First-principles data

compound & case & method & breaking tungsten–fluorine bond distance [Å] & Mayer bond order of the breaking W–F bond & breaking hydrogen–iodine bond distance [Å] & Mayer bond order of the breaking H–I bond & r(W–I) for the bond being formed [Å] & forming-bond W-I Mayer BO \\
\hline
the transition state of the gas-phase protolysis WF5I + HI → WF4I2 + HF & singlet path & ωB97X-D3(BJ) & 2.06 & 0.60 & 1.74 & 0.68 & 3.07 & 0.47 \\